{"formula": "Ru-decorated Σ3(111)/[1-10] coherent twin GB in fcc-Rh", "case": "replacing Rh, 5.33 solute atoms per nm²", "xc": "r2SCAN meta-GGA", "remark": "the solute's site lies off the boundary plane", "minimum Ru-Rh distance [Å]": 2.66, "Q_Bader of solute Ru [e]": 0.23, "grain boundary expansion relative to the clean boundary, measured along the boundary normal [Å]": -0.01}